Simulation summary

At the r2SCAN+rVV10 level, a c-ZrO2 (111) slab in vacuum (Fm-3m, 5 cation layers) (with 4 H2O taken up on each face per 45 Å² cell) (remark: not checked against measurements; the film left that phase as it relaxed, and what it became depends on the search) shows a mean surface M–(μ_3-O) bond distance of 2.07 Å, an average net atomic charge (Bader) of surface oxygen with 3 cation neighbors of -1.29 e, a mean surface M–(μ_4-O) bond distance of 2.25 Å, an average net atomic charge (Bader) of surface oxygen with 4 cation neighbors of -1.33 e, an average metal–OH bond length of surface μ_1-OH of 2.12 Å and an average Bader charge of surface OH bonded to 1 cation of -0.70 e. According to r2SCAN+rVV10, a free-standing (111) film of 5 cation layers cut from monoclinic (P21/c) Hf0.5Zr0.5O2 (Hf and Zr in alternate planes, with 3 H2O taken up on each face per 49 Å² cell) (remark: not checked against measurements; sensitive to the arrangement of H) has an average bond length of 3-fold coordinated O at the surface with the higher vacuum level of 2.12 Å, an average Bader charge of 3-fold cation-coordinated oxygen at the higher-vacuum-level surface of -1.31 e, an average bond length of 4-fold coordinated O at the surface with the higher vacuum level of 2.18 Å, an average Bader charge of 4-fold cation-coordinated oxygen at the higher-vacuum-level surface of -1.36 e, an avg. bond length of OH bound to 1 cation (higher-E_vac face) of 2.09 Å and a ⟨q_Bader⟩ for OH coordinated by 1 cation on the higher-E_vac surface of -0.68 e. At the r2SCAN+rVV10 level, a slab model of the tetragonal HfO2 (112) surface (P42/nmc, free-standing, 6 cation layers) (indexed on a 3.6 × 3.6 × 5.2 Å cell, bare, held to its symmetry) (remark: not checked against measurements; keeps its phase only while its symmetry is held) shows a mean surface M–(μ_3-O) bond distance of 2.16 Å and an average net atomic charge (Bader) of surface oxygen with 3 cation neighbors of -1.31 e. At the r2SCAN+rVV10 level, a free-standing (01-11) film of 3 cation layers cut from hexagonal (P-3m1) La2O3 (indexed on a 3.9 × 3.9 × 6.1 Å cell, bare) (remark: not checked against measurements) shows a mean surface M–(μ_3-O) bond distance of 2.34 Å, an average net atomic charge (Bader) of surface oxygen with 3 cation neighbors of -1.37 e, a mean surface M–(μ_4-O) bond distance of 2.37 Å, an average net atomic charge (Bader) of surface oxygen with 4 cation neighbors of -1.35 e, a mean surface M–(μ_5-O) bond distance of 2.71 Å and an average net atomic charge (Bader) of surface oxygen with 5 cation neighbors of -1.45 e. According to r2SCAN+rVV10, a free-standing wurtzite (P6_3mc) GaN(0001) slab with 4 cation layers (2×2 cell, with 3 × (OH⁻ added on the positive face and H⁺ added on the negative face) per 35 Å² cell) (remark: not checked against measurements) has an average bond length d_avg of O coordinated to 3 metal atoms at the surface with positive polarization charge of 1.99 Å, an average Bader charge on O atoms bonded to 3 cations at the positively polarized surface of -1.30 e, an average bond length d_avg of O coordinated to 4 metal atoms at the surface with positive polarization charge of 2.06 Å and an average Bader charge on O atoms bonded to 4 cations at the positively polarized surface of -1.32 e. At the r2SCAN+rVV10 level, a free-standing wurtzite (P6_3mc) ZnO(10-10) slab with 6 cation layers (at -2% biaxial strain, bare) (remark: not checked against measurements) shows a mean surface M–(μ_3-O) bond distance of 1.89 Å, an average net atomic charge (Bader) of surface oxygen with 3 cation neighbors of -1.21 e, a mean surface M–(μ_4-O) bond distance of 1.94 Å and an average net atomic charge (Bader) of surface oxygen with 4 cation neighbors of -1.25 e. At the r2SCAN+rVV10 level, the 7-cation-layer α-Al2O3(01-12) slab (corundum, R-3c) in vacuum (indexed on a 4.8 × 4.8 × 13.0 Å cell, bare) (remark: not checked against measurements) shows an avg. O bond length (O CN = 3, lower-E_vac side) of 1.84 Å, an average Bader charge of O bonded to 3 cations at the surface with the lower vacuum level of -1.65 e, an avg. O bond length (O CN = 4, lower-E_vac side) of 1.93 Å and an average Bader charge of O bonded to 4 cations at the surface with the lower vacuum level of -1.68 e. According to r2SCAN+rVV10, a free-standing (001)-oriented anatase TiO2 film (I41/amd, 6 cation layers thick) (2×2 cell, with 1 NH3 taken up on each face per 57 Å² cell) (remark: not checked against measurements) has a mean surface M–(μ_3-O) bond distance of 1.96 Å, an average net atomic charge (Bader) of surface oxygen with 3 cation neighbors of -1.21 e, an average metal–OH bond length of surface μ_1-OH of 1.75 Å and an average Bader charge of surface OH bonded to 1 cation of -0.46 e.